Simulation summary

Crystal, Theory, Remark, Result
SnS2 on MoSi2N4, r²SCAN+rVV10 with HSE06 band edges, this method failed a lab check: barrier for holes, valence band offset ΔE_v (positive if lower in SnS2) 1.40 eV
monolayer PbFI stacked on monolayer ZrNBr, r²SCAN+rVV10 with HSE06 band edges, this method failed a lab check: barrier for holes, valence band offset ΔE_v (positive if lower in PbFI) -0.0462 eV
monolayer PdS2 stacked on monolayer MoSe2, r²SCAN+rVV10 with HSE06 band edges, this method failed a lab check: barrier for holes, valence band offset ΔE_v (positive if lower in PdS2) 0.598 eV